DFT results

Task: estimate the HSE06@PBE result for the (001) face of scheelite-type ZrGeO4 (film 5.3 angstroms in thickness).
Answer: ionization energy 8.7 eV

Task: estimate the HSE06@PBE result for a sheet of SnSSe (P21/m) (2 layers).
Answer: calculated minimum direct band gap 1.754 eV